PBEsol predicts that MoPdGeSi [No. 31] has an E$_f$ of -0.27 eV per atom. HSE06 gives NbVS5 [Pnma] an E$_f$ of -0.57 eV per atom.